Simulation summary

| Compound | Case | Method | Remark | Barrier to the wall stepping through the defect in the more favorable direction [eV] | Energy barrier for the domain wall to step through the defect in the harder direction [eV] |
|---|---|---|---|---|---|
| La in place of Hf at the 180° domain wall on (010) in polar orthorhombic (Pca21) HfO2 | with the tetragonal pattern kept and the polar layers in register, charge -1, defect at (0, 0, 0) of the non-polar parent's cell, one defect per 106 Å² of wall, wall moving with oxygen staying in its cation tetrahedron | LDA on r²SCAN+rVV10 geometries | not checked against measurements; uncorrected for its images' field, which can attract the wall; may be far too low, as this method favours a form midway through the step | 0.054 | 0.552 |